In substituting for Sb in A15 V3Sb [Pm-3n] (1 in 8) was studied in HSE06, where its N(E) within ~0.4 eV of E_F equals 0.487 states/eV per atom.
Within HSE12, Ca2HfIr3 [P63/mmc, No. 194] is found to have a N(E) within ~0.4 eV of E_F of 0.442 states/eV per atom.